Calculated properties

At the r²SCAN level, hexagonal ScCuGe [P6_3mc] shows a total magnetic moment per atom of 0.00 μ_B/atom.
At the GGA-PBEsol level, rhombohedral Hg3(BO3)2 [R-3c] shows a total magnetic moment per atom of 0.00 μ_B/atom.